BeCdSe2 (Pmc21), (110) surface, 13.5 Å film
functional: r2SCAN-L
ionization energy: 5.75 eV

Sr3As2 (Immm, no. 71), (010) surface plane, d_slab = 6.0 Å
functional: sX-LDA
ionization energy: 3.25 eV

TiSnS3Se (Cm, no. 8), 2D form, 1L
functional: HISS
remark: doubtful
ionization energy: 6.98 eV

MnSe (P63mc), (10-10) surface, 14.3 Å film
functional: SCAN+rVV10
remark: not the ground state
ionization energy: 4.87 eV

LiO (P-6m2, no. 187), (11-20) surface plane, d_slab = 4.7 Å
functional: GGA-PBEsol
ionization energy: 3.70 eV

Fr5HF4 (I4/m, no. 87), (001) surface plane, d_slab = 6.1 Å
functional: HISS
ionization energy: 4.16 eV

CdF2 (P42/mnm, no. 136), (110) surface plane, d_slab = 18.1 Å
functional: WC
ionization energy: 7.96 eV
experimental value: CdF2 (Fm-3m): ionisation energy = 11.7 eV (photoemission threshold, Ar-sputtered and annealed surface, UPS)

Sb2SeTe2 (P-1, no. 2), 2D form, 1L
functional: MGGAC
ionization energy: 5.40 eV

ordered Zr0.75Ti0.25S2 (R-3m, no. 166), 2D form, 2 layers thick
functional: HSE06+D3
ionization energy: 6.88 eV

KCuO2, (100) slab, ~9 Å thick, outermost K replaced by Rb
functional: r²SCAN
ionization energy: 3.46 eV

LiNbO3-type MgTiO3 (R3c), (11-20) surface, 10.1 Å film
functional: DFT-LDA
ionization energy: 7.30 eV

In2Ga2SSe3 (Pm), sheet, 2 layers
functional: r2SCAN+D3(BJ)
remark: doubtful
ionization energy: 6.00 eV

Ge2Si5 (C2/m, no. 12), (001) surface plane, 17.6-Å-thick slab passivated with hydrogen
functional: r²SCAN
ionization energy: 4.58 eV

K2NiF6 (Fm-3m, no. 225), (110) surface plane, d_slab = 8.6 Å
functional: HSE
ionization energy: 10.11 eV

KNa2P (Pmmn, no. 59), (100) surface plane, d_slab = 4.9 Å
functional: PBEsol+D3(BJ)
ionization energy: 2.06 eV

ordered HfS1.5Se0.5, neutral Hf vacancy (VHf) (next to 3 S and 3 Se) in a sheet, 36-atom simulation cell
functional: HSEsol
remark: doubtful
ionization energy: 6.78 eV

Cd2HgSeTe2 (Cm, no. 8), (010) surface plane, d_slab = 4.5 Å
functional: DFT-LDA
ionization energy: 5.55 eV

BeCN2, (100) slab, ~9 Å thick, indexed on the ordered crystal's axes, outermost C replaced by Ge
functional: WC
ionization energy: 4.78 eV

ordered ZnS0.75Te0.25 (R3m, no. 160), (11-20) surface plane, d_slab = 3.9 Å
functional: GGA-PBEsol
ionization energy: 5.88 eV

ordered Mg0.2Cd0.8S0.6Se0.4 (R3m, no. 160), (11-20) surface plane, d_slab = 6.3 Å
functional: MS0
ionization energy: 5.94 eV

TlHF2, (100) slab, ~9 Å thick, indexed on the ordered crystal's axes
functional: HSE
ionization energy: 7.45 eV

ordered In0.5Ga0.5Te, 2D form
functional: DFT-LDA
remark: doubtful
ionization energy: 5.61 eV

alpha-TeO2 (P41212), (101) surface, 8.1 Å film
functional: HISS
ionization energy: 7.18 eV

CsAuSe2S (C2/c, no. 15), (001) surface plane, d_slab = 7.0 Å
functional: GGA-PBEsol
ionization energy: 4.91 eV

Ti2SnO6 (P-31m, no. 162), (10-10) surface plane, d_slab = 13.0 Å
functional: DFT-LDA
ionization energy: 6.77 eV

ordered PtS0.5Se1.5 (Cm, no. 8), 2D form, 1L
functional: rVV10
remark: doubtful
ionization energy: 6.01 eV

AlSiP3 (Pnma), (100) surface, 5.9 Å film
functional: PBEsol+D3(BJ)
remark: doubtful: the cells may differ in a second way, such as a distortion that only some of them made, so their differences needn't come from the stated change
ionization energy: 5.21 eV

In2Sb4Se4Te5 (Cm), sheet, 1 layer
functional: PBEsol+D3(BJ)
remark: doubtful
ionization energy: 5.03 eV

Pt3PdS8 (R-3m, no. 166), 2D form, 2 layers thick
functional: r²SCAN
ionization energy: 6.24 eV

ordered Cd0.2Hg0.6Zn0.2Te (R3m, no. 160), (11-20) surface plane, d_slab = 6.8 Å
functional: HSE
ionization energy: 5.46 eV

Na5HCl4 (I4/mmm, no. 139), (100) surface plane, d_slab = 3.9 Å
functional: GGA-PBEsol
ionization energy: 5.36 eV

PbSnSe2, 2D form
functional: rVV10
remark: doubtful
ionization energy: 5.66 eV